First-principles data

When an aluminum-on-carbon substitution (Al_C) in MoC (space group P-6m2, no. 187) (rich limits set by the pure elements or spontaneous vacancies, ignoring other compounds) is calculated with optB86b-vdW on r2SCAN geometries (remark: not checked against measurements), the solution energy (Mo-rich, Al from bulk Al) is 4.83 eV and the solution energy (C-rich, Al from bulk Al) is 5.28 eV.

We ran transition-state theory on rev-vdW-DF2//r2SCAN+rVV10 on the reaction O-H* + Ru(EtCp)2 → O-Ru(EtCp)* + EtCpH (Ru(EtCp)2 = bis(ethylcyclopentadienyl)ruthenium) at a full inhibitor layer of butylphosphonic acid (bound by BuPO3H2 + OH* → PC4H10O3* + H2O; 5.4 per nm²), less one molecule per cell, on a-Al2O3 slab with 7.2 surface OH per nm² (1.11 nm² cell, gas at 10 Pa) (remark: not checked against measurements; a structure isn't fully relaxed; from a constrained structure, not a true saddle; one patch of a glass that a learned potential made; the final products' energy is unknown; the reference layer relaxed to a lower form; the slab has a lower form; with estimated vibrations) and found that its log10 of the net rate per site in s⁻¹, ignoring competing reactions (150 °C) is -72.5, its log10 of the net rate per site in s⁻¹, ignoring competing reactions (250 °C) is -59.1 and its log10 of the net rate per site in s⁻¹, ignoring competing reactions (350 °C) is -50.0.

We ran ωB97M-V//ωB97X-D3(BJ) on the gas-phase dissociation InMe2(NMe2) → InMe2 + NMe2 (remark: not checked against measurements) and found that its bond dissociation energy at 0 K is 2.69 eV.

We ran a collision-limit estimate on CCSD(T)//PBE0-D3(BJ) on the gas-phase reaction PH2(NHtBu) → PH2 + NHtBu (remark: not checked against measurements) and found that its log10 of an upper bound on the high-pressure rate constant in s⁻¹ (200 °C) is -13.8, its log10 of an upper bound on the high-pressure rate constant in s⁻¹ (300 °C) is -8.1 and its log10 of an upper bound on the high-pressure rate constant in s⁻¹ (400 °C) is -4.1.

We ran RPBE//rev-vdW-DF2 on the reaction SiBr2I* → SiBr2* + I* on Si-terminated C49-TiSi2(021) (axes a < c < b) (remark: the surface itself rearranges; a bond is so stretched that an adsorbate may be little more than its pieces; a lower path, on which other bonds change too, may exist; the barrier may be far too high, as the path may not begin at the reactant's lowest pose) and found that its activation barrier from the adsorbed reactant is 0.11 eV.

When an O atom (in CO; bonded to C) of reacted CO (inserted into a surface Ge-Si bond) on Si0.5Ge0.5(100)-(2×1), with one H on each dimer atom (coverage 0.82 per nm²) is calculated with r2SCAN on r2SCAN+rVV10 geometries (remark: one random arrangement of the alloy; other products may be lower; less sure, as electrons probably drifted into a level that the hole pulls down), the Bader charge of O (with the core hole, counting its charge) is -0.69 e and the adsorbate's gain of Bader electrons with the core hole (which overstates the charge transfer) is 0.78.

We ran r2SCAN+rVV10 on single Au atom on suspended single-layer 1H-WS2 with one V_S in the top face (at the transition state for passing through) and found that its deformation energy of the sheet is 7.03 eV.

When the reaction Ni* + 2 Cl* + 2 PMe3(g) → Ni vacancy + NiCl2(PMe3)2(g) at a top Ni atom (originally bonded to 5 Cl) on (10-14) NiCl2 (1.44 nm² cell) is calculated with r2SCAN+rVV10 (remark: not checked against measurements; another spin state is close in energy), the overall reaction energy per atom removed is 0.04 eV.

When low-density amorphous InGaZnO4 (4.75 g/cm³) containing one interstitial N2 molecule (at a site beside a void where it rests at charge 0 as an N2 molecule, with N bonded to no metal, and N bonded to Zn at 2.30 Å, Fermi level at the conduction band minimum, against N2 gas) is calculated with DFT (r2SCAN) (remark: a learned potential made the glass; not checked against measurements; without dispersion; one site in one model), the formation energy (charge 0) is -0.28 eV.

When the nitrogen self-interstitial (N_i) in wurtzite GaN (charge +1, spin 1, about Cs symmetry, nucleus: Ga with 4 N at 1.92 to 1.95 Å, 4.56 Å from the atom with the most spin, mean of 2 alike) is calculated with DD-PBE0 on HSE06 geometries, the quadrupole coupling eQVzz/h of ⁶⁹Ga is -7.10 MHz and the net spin on the atom (in its Voronoi cell) is 0.003 electrons.

We ran rev-vdW-DF2 on N penetration into Cu(111) (2.0 N atoms/nm², from its most stable site up to 2.15 Å deep to that 2.15 to 4.3 Å deep) and found that its overall barrier (without zero-point energy) is 1.68 eV, its zero-point correction to the barrier is -0.01 eV and its rate prefactor (300 °C) is 6.2e+12 s⁻¹.

When GaN (space group P6_3mc) doped with 6.1×10²⁰ cm⁻³ of Sn replacing 1.39% of the Ga atoms (periodic array of neutral dopants, at the undoped r2SCAN lattice, no spin-orbit coupling) is calculated with TASK on r2SCAN geometries (remark: the same calculation in HSE06 missed its lab check), the calculated change in the band gap (undoped host with as many electrons in jellium) is -0.024 eV, the rise of the absorption edge (undoped host with as many electrons in jellium) is 1.050 eV, the optical effective mass (undoped host with as many electrons in jellium) is 0.362 m_e and the unscreened plasma energy (undoped host with as many electrons in jellium) is 1.53 eV.

When the gas-phase dissociative ionization e⁻ + SnH3(vinyl) → SnH2(vinyl) + H⁺ + 2 e⁻ is calculated with r2SCAN-D4//ωB97X-D3(BJ) (remark: not checked against measurements), the thermochemical threshold energy at 0 K is 16.66 eV.

We ran B2GP-PLYP-D3(BJ)//ωB97X-D3(BJ) on the gas-phase dissociative electron attachment e⁻ + NiCl2(NCMe) → NiCl2⁻ + MeCN (NCMe: acetonitrile) (remark: not checked against measurements) and found that its thermochemical threshold energy at 0 K is -2.44 eV.

When a fluorine–hydrogen defect pair (F_i–H_i) in baddeleyite-type HfO2 (charge 0, C1 symmetry, atom: the defect's H, with 1 O and 1 Hf as neighbours) is calculated with DFT (r2SCAN), the bond angle O-H-Hf is 65 degrees, the distance H···O (to the nearest acceptor that the O-H faces) is 1.86 Å, the distance O···O (to the nearest acceptor that the O-H faces) is 2.5 Å and the angle O-H···O (to the nearest acceptor that the O-H faces) is 121 degrees.

We ran LDA on r2SCAN+rVV10 geometries on a (0001) slab in vacuum with 3 cation layers cleaved from bulk wurtzite AlN (space group P6_3mc) (2×2 cell, with 3 × (F⁻ added on the positive face and H⁺ added on the negative face) per 33 Å² cell) (remark: not checked against measurements; rough, as the bare film leaves this phase) and found that its energy change from the bare film (per pair of charges put on the faces, taking up HF, negative if favorable) is -2.748 eV.

We ran PBE0-D3(BJ)//ωB97X-D3(BJ) on the gas-phase dissociative electron attachment e⁻ + Cu(NH2)(acac) → Cu(NH2)⁻ + acac (acac: acetylacetonato) (remark: not checked against measurements) and found that its thermochemical threshold energy at 0 K is 2.58 eV.

We ran DFT (r2SCAN) on La-doped polar orthorhombic ZrO2 (Pca2₁) with La on 6.25% of cation sites and charge-compensating vacancies on 1.56% of O sites ((111) film at +1% biaxial strain, one quasi-random Zr30La2O63 cell, single domain, axis 1 the long one and 3 along the polarization as counted from fluorite) (remark: not checked against measurements) and found that its piezoelectric constant e33 is -1.44 C/m², its piezoelectric constant e31 is -2.45 C/m², its piezoelectric constant e32 is -2.08 C/m², its piezoelectric constant e15 is -0.42 C/m² and its piezoelectric constant e24 is 0.67 C/m².

When interstitial O in amorphous In-Ga-Zn oxide (In:Ga:Zn = 1:3:2) (at a site where it rests at charge 0 as a peroxide ion, with O bonded to Ga at 1.87 Å, Zn at 2.03 Å, and O bonded to Zn at 2.13 Å, In at 2.20 Å) is calculated with hybrid DFT (HSE06) (remark: a learned potential made the glass; not checked against measurements, and a related check on crystals missed; the RPA puts such levels lower in energy; one site in one model; includes a lasting rearrangement of the glass), the transition level below conduction band (0/-2) is 1.05 eV.

We ran scalar-relativistic r2SCAN on the isolated neutral H–Ni diatomic system (lowest electronic state found) and found that its energy of the next electron configuration found above the lowest (0.9 Å apart) is 0.66 eV, its energy of the next electron configuration found above the lowest (1 Å apart) is 0.61 eV, its energy of the next electron configuration found above the lowest (1.1 Å apart) is 0.56 eV and its energy of the next electron configuration found above the lowest (1.2 Å apart) is 0.51 eV.

When gaseous Zr(NHtBu)(OMe)3 is calculated with PBE0-D3(BJ), the dipole moment is 0.14 D, the HOMO energy is -6.26 eV, the calculated HOMO-LUMO gap is 5.94 eV, the zero-point energy is 685.2 kJ/mol, the standard entropy at 298 K is 609 J/(mol K) and the harmonic wavenumber of the strongest infrared band is 1210 cm-1.

When bcc tungsten with its (110) face coated by a thin layer of melt-quenched Al2O3 (layer of 48 atoms per nm², mean of 2 samples, 114 Å² surface cell) is calculated with DFT (r2SCAN) (remark: not checked against measurements; a learned potential made the layer), the fraction of reflected electrons that keep their in-plane wavevector is 0.48 and the fraction of electrons reflected into another band is 0.31.

When c-[CCHCHCHCH] adsorbed on NiSi2(111) with Si termination is calculated with optB88-vdW//rev-vdW-DF2 (remark: the same calculation in rev-vdW-DF2 missed its lab check), the formation energy (against CH4(g) and H2(g)) is 5.52 eV.

We ran r2SCAN+rVV10 on wurtzite GaN doped with 16.7% Y on the cation sites ((0001) film at -2% biaxial strain, one quasi-random Ga40Y8N48 cell) and found that its volume per cation site is 23.91 Å³, its c/a ratio is 1.656, its mean internal parameter u is 0.3749 and its mean in-plane stress (positive if tensile) is -7.0 GPa.